According to DFT (LDA), Al2 As1 Bi1 Te4 (P2/m, monoclinic) has a volume of 26.2 Å³ per atom.
According to DFT-r2SCAN, Au3 Zr1 (I4/mmm, tetragonal) has a formation energy per atom of -0.49 eV atom⁻¹.
At the DFT-PBEsol level, Al1 N3 Sc2 (C2/m, monoclinic) shows an average Al-site bond length (6 nearest neighbors) of 2.124 Å.
According to SevenNet-0 (machine-learned potential), MgBeSnPbP2As2 (P1) has a bulk modulus B0 of 50 GPa.
At the r2SCAN+SOC level, VTaNbIr (F-43m) shows an electronic density of states near the Fermi level (within about 0.2 eV) of 0.448 states/eV per atom.
According to HISS+SOC, As3 Ga3 In2 P2 (R3m, rhombohedral) has a theoretical band-gap energy of 1.11 eV.
According to LDA+SOC, boron monoselenide (Fmm2, orthorhombic) has a theoretical band-gap energy of 1.66 eV.
At the DFT-r2SCAN level, Ti2SiGe (P2/m) shows a formation energy per atom of -0.50 eV atom⁻¹.
According to DFT-HSE06, Cu2 In2 Mg1 S5 (Cm, monoclinic) (+4.5% (010) biaxial strain, out-of-plane dimension fixed) (remark: doubtful: this method may have relaxed the cell to another structure than the given one) has a theoretical band-gap energy of 1.19 eV.
According to DFT-HSE06, C1 N1 Nb1 Ti1 (P3̄m1, trigonal) (remark: doubtful: it includes the strain energy of another functional's geometry) has a formation energy per atom of -0.97 eV atom⁻¹.
According to DFT-PBEsol, Ag2 Al1 Ga1 Te6 Zn2 (P1, triclinic) has a lowest optical phonon frequency at Γ (imaginary shown as negative) of 32.38 cm-1.
According to DFT-PBEsol, In1 N4 Sc2 Y1 (I4̄m2, tetragonal) (-1.6% equibiaxial strain in (001)) has a theoretical minimum direct band gap of 0.643 eV.